Simulation summary

Q: What does SCAN+rVV10 give for Sc2AsTe (space group R3m, no. 160)?
A: The formation enthalpy is -1.42 eV atom⁻¹.

Task: estimate the HSE06 hybrid DFT result for VWRh6 (space group P4/mmm, no. 123).
Answer: formation enthalpy -0.42 eV atom⁻¹

Q: What does r2SCAN+rVV10 give for BeMn4Se2Te3 (space group Cm, no. 8) (remark: not the ground state)?
A: The formation enthalpy is -0.63 eV atom⁻¹.

Task: estimate the PET-OMAD-S (machine-learned potential) result for InPt2Si2 (space group C2/m, no. 12).
Answer: formation enthalpy -0.51 eV atom⁻¹